Calculated properties

Measurements on ZnO (P63mc) find a static permittivity of 8.75. We ran r2SCAN meta-GGA on wurtzite ZnO and found that its static dielectric constant is 9.1. When hexagonal BaGeTeO6 (P-6c2, No. 188) is calculated with r2SCAN meta-GGA, the net magnetic moment is 0.00 μB per atom. When a (0001)-oriented surface of rhombohedral HfSc4N4 (R-3m, No. 166) is calculated with r2SCAN meta-GGA, the surface energy is 1.61 J/m². When TiLuO3 perovskite is calculated with r²SCAN+U (remark: without scattering by spins), the lattice thermal conductivity along a at 300 K by the Boltzmann equation in r2SCAN+U is 5.06 W/(m K), the lattice thermal conductivity along b at 300 K by the Boltzmann equation in r2SCAN+U is 4.09 W/(m K), the lattice thermal conductivity along c at 300 K by the Boltzmann equation in r2SCAN+U is 4.32 W/(m K), the lattice thermal conductivity in its best direction at 300 K by the Boltzmann equation in r2SCAN+U is 5.06 W/(m K) and the mean lattice thermal conductivity with one isotope of each element at 300 K by the Boltzmann equation in r2SCAN+U is 4.51 W/(m K). When monoclinic Ti4CO5 (C2, No. 5) is calculated with r2SCAN meta-GGA, the shear modulus is 94 GPa and the Young's modulus is 245 GPa. When rhombohedral VY3O6 (R-3, No. 148) is calculated with r²SCAN+U (remark: without LO-TO splitting), the highest zone-center phonon frequency is 634 cm⁻¹. We ran r2SCAN meta-GGA on orthorhombic AlZnSr2 (Amm2, No. 38) and found that its density is 3.43 g/cm³, its energy above competing phases is 32 meV/atom, its cohesive energy is 2.36 eV/atom and its states at Fermi level is 0.73 per eV per atom. We ran r2SCAN meta-GGA on a (010)-oriented surface of orthorhombic CoFe2B2 (Cmmm, No. 65) and found that its surface energy is 2.71 J/m². We ran Meep, on r²SCAN on orthorhombic La4As3S (Cmmm, No. 65) (gap: HSE06, wavelength: 193, period: 100, width: 30, height: 150) and found that its wire-grid extinction ratio at 193 nm is 28.6 dB and its wire-grid transmittance at 193 nm is 28 %. When orthorhombic In3Pd5 (Pbam, No. 55) is calculated with r2SCAN meta-GGA, the density is 10.88 g/cm³, the energy above competing phases is -1 meV/atom, the cohesive energy is 4.04 eV/atom and the states at Fermi level is 0.41 per eV per atom. We ran r2SCAN meta-GGA on a (101)-oriented surface of monoclinic Ga3Ba3N5 (C2/c, No. 15) and found that its surface energy is 0.81 J/m². We ran BSE on r²SCAN on tetragonal KTlC4N4 (I41/a, No. 88) and found that its linear dichroism of the N K edge is 0.52 Mb and its depth of the N K edge's first peak under the conduction band by the Bethe-Salpeter equation is 4.5 eV.